DFT results

According to r²SCAN, A15 Zr₃Au in Pm3̄n, no. 223 has a formation energy of -0.4 eV per atom.
At the r2SCAN+U level, rhombohedral Cs₂CeFe₂O₆ in R3̄m, no. 166 shows a hole mass (in the ab plane) of 6.6 m_e.
According to r2SCAN+rVV10 shifted to the HSE06 gap, monoclinic BiAtCl₂ in C2/m, no. 12 has an onset of direct absorption at 1 per μm of 3.12 eV, a computed onset above band gap of 0.19 eV, an onset of direct absorption at 10 per μm of 3.46 eV, a direct absorption at 589 nm of 0.00 per μm and an efficiency of an ideal solar cell 0.5 μm thick by direct absorption of 3.5 %.
According to r²SCAN, hexagonal Ti₃Rh₂Sn₃ in P6̄2m, no. 189 has an electrons per atom (filled shells, Sn 5p) of 2.9 and a band centre from the Fermi level (filled shells, Sn 5p) of -3.56 eV.
At the r²SCAN level, orthorhombic LaMoFe₁₁ in Imm2, no. 44 shows a states at the Fermi level of 0.65 per eV per atom.
According to HSE06, hexagonal Ca₁₀V₆O₂₅ in P6̄, no. 174 has a computed band gap of 3.8 eV.
At the r²SCAN level, monoclinic TiNbCu in P2₁/m, no. 11 shows a computed band gap of 0.0 eV.
According to HSE06, triclinic C₂₂H₂₄N₂O₈ in P1̄, no. 2 has a computed least direct gap of 2.68 eV and a computed band gap with spin-orbit coupling of 2.68 eV.